PBEsol on rescaled r2SCAN geometries run on CoSi [P2₁3, #198], freestanding (100) thin film (t = 1.1 nm), 20 atomic planes, Co/Si-terminated top and bottom, each cut 1.32 Å above the next Co/Si plane, 300 K, J ∥ higher-σ in-plane <100> axis (remark: not checked against measurements; functionals differ widely on its moments) finished: conductance per unit width in the ballistic limit = 4.24 G₀/nm, Sharvin conductance per unit area = 0.300 ×10¹⁵ S/m², ballistic conductance per area normalized to the bulk value = 3.96, electrical conductivity normalized to the bulk value for the same constant relaxation time = 3.32, majority-spin ballistic conductance fraction G_maj/(G_maj + G_min) = 48 %